compound, symmetry, case, theory, remark, result, experiment
ordered In0.25Al0.75P0.5Sb0.5, Cm, ε_biax = -2% in the (001) plane, DFT-HSE06, -, lowest zone-center optical phonon frequency (negative if imaginary) 51.84 1/cm, -
RuPtNi2Ge2, P4mm, -, rSCAN, -, theoretical E_gap 0.00 eV, -
BaSrMg4Ag6, P6/mmm, -, optB86b-vdW, -, theoretical E_gap 0.00 eV, -
LaCuIn3, I4mm, -, HSEsol, -, N(E) within ~0.2 eV of EF 0.274 states/eV per atom, -
Zr2V3Ir, R-3m, -, r2SCAN+rVV10, -, V/N 16.4 Å3/atom, -
SiGe3C4, Pm, -, DFT-HSE06, doubtful: the cell and its end members may not have kept one structure, excess enthalpy over a mechanical mixture of Ama2 SiC and Ama2 GeC 36.09 meV per atom, -
Cd2Ni3Si, R-3m, -, DFT-PBEsol, -, enthalpy of formation -0.27 eV/atom, -
wurtzite indium monoantimonide, -, ε_biax = -4.5% in the (0001) plane, B3PW91, "doubtful: the run may have ended in a false, metastable or unconverged electronic or spin state", theoretical E_gap 0.00 eV, "unstrained InSb (zincblende, F-43m): band gap = 0.18 eV (298 K)"